Computed values

Formula, Symmetry, Case, Method, Result
LaMoO₄, "C2/c, monoclinic", -, "HSE06, with a core hole and no reference", mean O 1s BE (HSE06 with a core hole) 528.82 eV
Ca₂ZnN₂, "I4/mmm, tetragonal", -, "an optimally tuned hybrid (PBE-based, with a spin-orbit correction)", calculated optimally tuned hybrid-functional separation between the lowest direct gap and the fundamental gap 0.31 eV
Sc₄ZrN₅, "I4/m, tetragonal", (001) facet, DFT (r2SCAN), surface energy 1.44 J/m^2
Sb₂O₃, "Fd3̄m, cubic", -, r2SCANh, magnetic moment per atom 0.00 μB per atom
InSb₃Se₆, "P2₁/m, monoclinic", -, "derived from AMSET without the carriers' screening of phonons (r2SCAN's bands fitted to HSE06's, with spin-orbit coupling), and from the phonons' Boltzmann equation (r2SCAN+rVV10)", n-type zT_max at 600 K with κ_lat extrapolated from 300 K 0.415
Ge₂TeS, "P2₁/m, monoclinic", -, r2SCAN+rVV10, bulk modulus B 28 GPa
SnVO₄, "C2/m, monoclinic", -, hybrid DFT (HSE06), calculated Eg 2.19 eV
BiTh₂N₂, "I4/mmm, tetragonal", -, DFT (r2SCAN), bulk modulus B 73 GPa
HfMoAl, "Amm2, orthorhombic", -, DFT (r2SCAN), calculated Eg 0.00 eV
Ga₂BiAs, "I4̄2d, tetragonal", -, DFT (r2SCAN), formation energy from the elements -0.21 eV per atom
Nb₂VB₆, "P6/mmm, hexagonal", -, r2SCAN+rVV10, ρ_calc 6.39 g/cc; ΔE vs. competing phases 10 meV per atom; cohesive energy 7.02 eV per atom; N(EF) 0.35 per eV per atom
Nd₆Zn₅, "Immm, orthorhombic", -, DFT (r2SCAN), shear modulus G 24 GPa; Young's modulus (Y) 61 GPa
YTa₂N₄, "Cmcm, orthorhombic", (001) facet, DFT (r2SCAN), surface energy 1.87 J/m^2
Hf₆In₂N, "P3̄m1, trigonal", (0001) facet, DFT (r2SCAN), surface energy 1.83 J/m^2
CsInI₂, "P2₁/c, monoclinic", -, r2SCAN+rVV10, mean atomic volume 45.5 A^3/atom
Nb₂CuSi₂, "Immm, orthorhombic", (110) facet, r2SCAN+rVV10, work function 4.52 eV